First-principles data

compound, symmetry, system, theory, remark, result
SbNbBi2I2, P-6m2, -, PBE, -, electronic density of states near the Fermi level (within about 0.2 eV) 0.709 states/eV per atom
CaF2-type CoSi2, -, applied [001]–[110] shear of +4.5%, optB86b-vdW, -, electronic density of states near the Fermi level (within about 0.2 eV) 0.354 states/eV per atom; mean Fermi speed 7.191 10⁵ m/s; strain energy 7.292 meV per atom; shear stress component 3.945 GPa
TaCrCN, Pmm2, at 4 GPa, revPBE, doubtful, electronic density of states near the Fermi level (within about 0.2 eV) 0.183 states/eV per atom; mean Fermi speed 2.809 10⁵ m/s
MoTiS4, P2/m, ε_biax = +3% in the (001) plane, MS2, -, electronic density of states near the Fermi level (within about 0.2 eV) 0.607 states/eV per atom
hexagonal CoNiP, P-62m, -, PBE, doubtful, electronic density of states near the Fermi level (within about 0.2 eV) 0.578 states/eV per atom
SnAlCu6, Pmm2, -, LDA, -, electronic density of states near the Fermi level (within about 0.2 eV) 0.274 states/eV per atom
Co2HfSi2, I4/mmm, -, PBEsol, -, electronic density of states near the Fermi level (within about 0.2 eV) 0.541 states/eV per atom
In3SbBi2, P3m1, -, LAK, doubtful, electronic density of states near the Fermi level (within about 0.2 eV) 0.013 states/eV per atom
Nb2Si3C5, R3m, "uniaxial strain ∥ [0001]: +2%, transverse dimensions constant", PBEsol, -, electronic density of states near the Fermi level (within about 0.2 eV) 0.404 states/eV per atom; strain energy 5.342 meV per atom; applied uniaxial stress (σ > 0 for tension) 7.313 GPa
MoVTi2N4, Cm, ε_biax = +3.6% in the (010) plane, PBE, -, electronic density of states near the Fermi level (within about 0.2 eV) 0.464 states/eV per atom; strain energy 34.80 meV per atom; direction-averaged in-plane stress σip (positive for tension) 15.27 GPa
AlW2Ti, Fm-3m, -, PBEsol, -, electronic density of states near the Fermi level (within about 0.2 eV) 1.490 states/eV per atom; mean Fermi speed 2.821 10⁵ m/s
ordered Ta0.5Nb0.5Ru, P4/mmm, ε_biax = -1.5% in the (100) plane, PBEsol, -, electronic density of states near the Fermi level (within about 0.2 eV) 0.916 states/eV per atom; direction-averaged in-plane stress σip (positive for tension) -6.071 GPa
AuCuSn2, Pmma, +3% uniaxial strain along [010], WC, -, electronic density of states near the Fermi level (within about 0.2 eV) 0.374 states/eV per atom
ZrSi, Pnma, in the unit cell of TiSi, PBEsol, -, electronic density of states near the Fermi level (within about 0.2 eV) 0.219 states/eV per atom
Bi2Cs3, C2/c, -, r2SCAN, -, electronic density of states near the Fermi level (within about 0.2 eV) 1.179 states/eV per atom
ordered Sn0.4Ge0.6, Cm, -, r2SCAN, -, electronic density of states near the Fermi level (within about 0.2 eV) 0.021 states/eV per atom
Pt2Sr, Fd-3m, -, r2SCAN, -, electronic density of states near the Fermi level (within about 0.2 eV) 0.633 states/eV per atom
SnAuLi2, F-43m, in the unit cell of Li2AuGe, r2SCAN+D3(BJ), -, electronic density of states near the Fermi level (within about 0.2 eV) 0.211 states/eV per atom; mean Fermi speed 11.91 10⁵ m/s
WReO6, -, sheet, PBEsol, doubtful, electronic density of states near the Fermi level (within about 0.2 eV) 0.235 states/eV per atom
NbGeSb, P4/nmm, -, r2SCAN+rVV10, -, electronic density of states near the Fermi level (within about 0.2 eV) 0.221 states/eV per atom
Ge2ScGaTe5, R3m, -, LDA, -, electronic density of states near the Fermi level (within about 0.2 eV) 0.398 states/eV per atom
Nb2CN, R-3m, -0.75% biaxial strain in the (10-10) plane, PBEsol, -, electronic density of states near the Fermi level (within about 0.2 eV) 0.315 states/eV per atom; mean Fermi speed 7.294 10⁵ m/s; strain energy 2.403 meV per atom; direction-averaged in-plane stress σip (positive for tension) -4.548 GPa
PdNi7, P2/m, +1.5% biaxial strain in the (001) plane, LDA, -, electronic density of states near the Fermi level (within about 0.2 eV) 1.725 states/eV per atom; spin polarization ratio near the Fermi energy -79.33 %; largest local spin magnetic moment μ_spin 0.662 Bohr magnetons
Ta2HfC3, Immm, "-1.5% (001) biaxial strain, out-of-plane dimension fixed", LDA, -, electronic density of states near the Fermi level (within about 0.2 eV) 0.270 states/eV per atom; strain energy 14.07 meV per atom; direction-averaged in-plane stress σip (positive for tension) -13.08 GPa